DFT results

1. Be$_{12}$Au (#139), In$_{Au}$ center, site fraction 1/4: r²SCAN DOS within ~0.4 eV of E$_F$ 0.240 states/eV per atom
2. Co$_6$Pd (#166): PBEsol cell length a 2.516 Å, unit cell dimension c 42.69 Å, calculated density 9.792 g/cm^3, avg. NN distance r$_{NN}$ 2.437 Å, shortest nearest-neighbor distance 2.417 Å
3. Zr$_5$NbC$_6$ (#12): PBEsol formation energy -0.9 eV atom⁻¹
4. (100) CsNaZnS$_2$ surface (#15), 10.0 Å thin film: HSE06 surface energy σ 0.5 J/m^2
5. (100) Zr$_6$PtPd surface (#139), 11.7 Å thin film: HSE06 electron work function 3.8 eV
6. Zr$_8$C$_3$N$_2$ (#12), O$_{C}$ center (site 2 of 2), site fraction 1/6: HSE06 ΔE$_{sub}$ -2.5 eV
7. Y2C (P-3m1), (11-20) surface, 5.3 Å film: MACE-MPA-0 (machine-learned potential) surface energy σ 1.2 J/m^2
8. ScNi$_2$Ge$_2$ (#139): SevenNet-l3i5 (machine-learned potential) formation energy -0.6 eV atom⁻¹
9. FeCo$_4$Pd$_3$Pt$_2$ (#47): r²SCAN-L theoretical bandgap energy 0.0 eV
10. K$_3$Ag$_2$AuAs$_2$ (#12): PBEsol formation energy -0.4 eV atom⁻¹
11. (100) HfCrN surface (#129), 9.3 Å thin film: LDA (remark: doubtful) electron work function 3.5 eV
12. (11$\bar{2}$0) ordered In$_{0.75}$Ga$_{0.25}$As$_{0.25}$Sb$_{0.75}$ surface (#160), 11.2 Å thin film: PBEsol conduction band minimum below the vacuum level 4.1 eV
13. ilmenite NiTiO3 (R-3), Cu substituting for Ni, 12.5% Cu: DD-r²SCANH (remark: not the ground state; doubtful) total spin moment m$_s$ of the cell 15 Bohr magnetons
14. (10$\bar{1}$0) Sc$_2$HfB$_6$ surface (#191), 9.4 Å thin film: r²SCAN DOS within ~0.2 eV of E$_F$ 0.277 states/eV per atom
15. (010) Ba$_2$SrAg surface (#62), 5.5 Å thin film: PBEsol surface energy σ 0.4 J/m^2
16. (001) PbTe$_2$ surface (#58), 7.1 Å thin film: SCAN electron work function 4.5 eV
17. CaPtP (#194): r²SCAN+SOC theoretical bandgap energy 0.0 eV
18. SrYAuSe$_3$ (#11): LDA hole effective mass (harmonic mean over directions) 0.311 mₑ
19. (11$\bar{2}$0) Y$_2$HfN$_3$ surface (#164), 10.0 Å thin film: r²SCAN+SOC DOS within ~0.2 eV of E$_F$ 0.374 states/eV per atom
20. Ti$_4$TaN$_4$ (#87), Hf$_{Ti}$ center, site fraction 1/16: r²SCAN cell length a 6.705 Å, unit cell dimension c 4.305 Å, average nearest-neighbor distance at the 5-coordinate dopant site 2.176 Å, lattice volume change on a per-atom basis 1.203 %
21. Sc$_4$IrPt$_2$Zn (#166), Zr$_{Sc}$ center (8-fold site), site fraction 1/16: optPBE-vdW ΔE$_{sub}$ 0.6 eV
22. Pd$_2$CuAs (#225), neutral Cu$_{As}$ center, 32-atom host supercell, chemical potentials taken from the elemental phases: vdW-DF3-opt2 (remark: doubtful) ΔE$_f$ 0.0 eV
23. SrMgPt$_2$Zn (#119): r²SCAN cell length a 4.189 Å, unit cell dimension c 11.66 Å
24. B6As5Sb (Pm), Ga substituting for B (site 6 of 6), 1 in 24: PET-MAD-S 1.6 (machine-learned potential) ΔE$_{sub}$ 0.4 eV
25. spinel Mg$_2$VO$_4$, Cu$_{Mg}$ center, site fraction 1/8: r²SCAN DOS within ~0.4 eV of E$_F$ 0.289 states/eV per atom, spin polarization P close to the Fermi level 99.89 %, total spin moment m$_s$ of the cell 3 Bohr magnetons, largest atomic spin magnetic moment 0.925 Bohr magnetons
26. Hf$_2$Zr$_4$CN$_5$ (#47), O$_{N}$ center (site 1 of 3), site fraction 1/20: HSE06 ΔE$_{sub}$ -1.3 eV
27. GeSi13 (R3), Al substituting for Si (site 2 of 5), 1 in 39: r²SCAN+rVV10 theoretical width of the largest electronic gap close to E$_F$ 0.617 eV, theoretical energy gap between occupied and unoccupied states 0.000 eV
28. (11$\bar{2}$0) CaCdPH surface (#186), 8.4 Å thin film: HSE06 slab thickness d between the centres of the outermost atoms 6.511 Å, shortest nearest-neighbor distance 1.823 Å
29. Ga4Se3Te3 (Cm), (010) surface, 6.1 Å film: r²SCAN+rVV10 (remark: doubtful: it includes the strain energy of another functional's geometry) surface energy σ 0.5 J/m^2
30. ordered W$_{0.25}$Mo$_{0.75}$P$_{1.5}$As$_{0.5}$ (#8): optB88-vdW DOS within ~0.4 eV of E$_F$ 0.214 states/eV per atom
31. Ga$_2$Al$_3$BSb$_2$As$_4$ (#8): MACE-MPA-0 (machine-learned potential) polycrystalline longitudinal sound velocity 4.780 km s⁻¹, polycrystalline shear wave velocity 2.516 km s⁻¹, elastic Debye temperature θ$_D$ 291.5 K
32. MgPt$_2$Si$_2$ (#12), neutral Pt$_{Mg}$ center, 30 atoms/cell: r²SCAN DOS within ~0.4 eV of E$_F$ 0.280 states/eV per atom